Task: estimate the DFT (LDA) result for a slab cut parallel to the (0001) plane of Al (roughly 14 Å in thickness, outermost Al sites occupied by Ti).
Answer: net spin moment 0.24 Bohr magnetons per atom

Q: What does DFT-PBEsol give for a (001) film of Fe3Pt2 (about 9 Å thick ({100} on the underlying cubic axes))?
A: The net spin moment is 1.91 Bohr magnetons per atom.